DFT results

With r2SCAN, we obtain for S-on-Si substitution at the tetragonal-MoSi2(110)/TiN(001) coincidence interface (area per solute 1.06 nm², supercell with 6:12 surface cells, rotation angle 1.7°, in-plane strains in TiN of 2.7% and -3.8%) (remark: not checked against measurements; an idealized interface, with no sites tried inside the TiN) a surface segregation energy from a substitutional site in bulk MoSi2 to the TiN fracture surface (negative if favorable) of -1.61 eV.